{"formula": "ThMoSi2", "sg": "Pnma", "case": "(110) surface plane", "xc": "r2SCAN+rVV10", "work function Φ [eV]": 3.70}